Calculated properties

As measured, undoped Mg2SiO4 (forsterite, Pnma) has a band gap of 7.8 eV. We ran RS-DDH on gold incorporated on the silicon sublattice (Au_Si) in trigonal Mg2SiO4 (P-3m1) (1 in 6) (remark: doubtful) and found that its calculated widest gap near the Fermi level is 4.578 eV.

We ran SevenNet-0 (machine-learned potential) on neutral antisite silicon on the germanium sublattice (Si_Ge) (site 1 of 3) in orthorhombic SnSi7C2Ge6 (Imm2) (32-atom cell, from the pure elements) (remark: doubtful: it relaxed to a cell whose proportions differ from the given one's by over 8%) and found that its formation energy is 0.04 eV.

When nickel incorporated on the aluminum sublattice (Ni_Al) in tetragonal Al2SiS (I-42d) (1 in 32) is calculated with HSE06, the calculated widest gap near the Fermi level is 1.581 eV, the calculated gap between filled and empty levels is 1.581 eV, the net spin moment of the cell is 1 μB and the largest spin moment on one atom is 0.900 μB.

We ran PBEsol on a freestanding sheet of TaZr2Se6 and found that its density of states within about 0.4 eV of the Fermi level is 0.357 states/eV per atom.

When orthorhombic Ni7PdPtFe3 (Pmm2) is calculated with r2SCAN, the density of states within about 0.4 eV of the Fermi level is 0.625 states/eV per atom, the spin polarisation near the Fermi level is -57.54 % and the largest spin moment on one atom is 3.353 μB.

We ran PBEsol on the (100) tetragonal Co2PdGe2 surface (P4/mbm) (10.2 Å film) and found that its density of states within about 0.2 eV of the Fermi level is 0.726 states/eV per atom, its spin polarisation near the Fermi level is -12.21 % and its largest spin moment on one atom is 1.008 μB.

We ran PET-OMat-S (machine-learned potential) on Sn substituting for Si (3-fold site) in ScRhNiSi3 (C2/m) (1 in 24) and found that its substitution energy is 0.89 eV.

We ran r2SCAN+D3(BJ) on Zr2IBr5 (Amm2) and found that its lattice constant a is 6.313 Å, its lattice constant b is 11.74 Å and its lattice constant c is 7.069 Å.

We ran HSE06 on tetragonal Al6CuNi3Ru2 (P4mm) and found that its density of states within about 0.4 eV of the Fermi level is 0.266 states/eV per atom.

When the (110) tetragonal MnMoSc2 surface (P4mm) (8.5 Å film) is calculated with PBEsol, the density of states within about 0.2 eV of the Fermi level is 0.988 states/eV per atom.

When CdSnSe2 (P-1) is calculated with r2SCAN, the lattice constant a is 4.141 Å, the lattice constant b is 7.180 Å and the lattice constant c is 10.91 Å.

When a neutral silver vacancy (V_Ag) in monoclinic AgYSrSe3 (C2/m) (36-atom cell) is calculated with r2SCAN+D3(BJ), the calculated widest gap near the Fermi level is 1.242 eV and the calculated gap between filled and empty levels is 0.000 eV.

We ran r2SCAN on aluminum incorporated on the germanium sublattice (Al_Ge) (4-fold site) in orthorhombic LaLiGe2 (Pnma) (1 in 16) and found that its density of states within about 0.4 eV of the Fermi level is 0.261 states/eV per atom.

We ran PBEsol on neutral antisite scandium on the lanthanum sublattice (Sc_La) in monoclinic Al4ScLa (C2/m) (36-atom cell, from the pure elements) and found that its formation energy is 0.04 eV.

When tetragonal Al8NiSc2 (P4/mmm) is calculated with LDA, the density of states within about 0.4 eV of the Fermi level is 0.332 states/eV per atom.

We ran PBEsol on tetragonal Nb2YLaO8 (I-4) (remark: doubtful: the cell and its end members may not have kept one structure) and found that its energy of mixing from LaNbO4 and YNbO4 in the I41/a structure is 12.60 meV/atom.

We ran HSE06 on monoclinic Al3CuNiPdZrHf2 (Pm) and found that its volume is 16.5 Å³ per atom.

We ran PBEsol on monoclinic FePTe (P2_1/c) and found that its volume is 16.1 Å³ per atom.

We ran rVV10 on a neutral selenium vacancy (V_Se) (site 2 of 4) in hexagonal MoNbTa2Se8 (P-6m2) (36-atom cell) and found that its density of states within about 0.4 eV of the Fermi level is 0.479 states/eV per atom.

Measurements on undoped GaAgS2 (I-42d) find a band gap of 2.67 eV. We ran r2SCANh on phosphorus incorporated on the silver sublattice (P_Ag) in tetragonal GaAgS2 (1 in 10) and found that its calculated widest gap near the Fermi level is 1.491 eV and its calculated gap between filled and empty levels is 1.491 eV.

When the (110) tetragonal ZnCa4Sr3 surface (P4/mmm) (11.0 Å film) is calculated with HSE06, the density of states within about 0.2 eV of the Fermi level is 0.989 states/eV per atom.

When the (110) surface of MnP-type PdSi (Pnma) (4.4 Å film) is calculated with HSE06 (remark: doubtful: it includes the strain energy of another functional's geometry), the surface energy is 1.44 J/m².

We ran r2SCAN on the (010) monoclinic ordered GeSe0.5Te0.5 surface (Cm) (10.1 Å film) and found that its surface energy is 0.33 J/m².

When a neutral O interstitial in ScNbCo4 (F-43m) (24-atom cell) is calculated with LDA, the density of states within about 0.4 eV of the Fermi level is 1.252 states/eV per atom.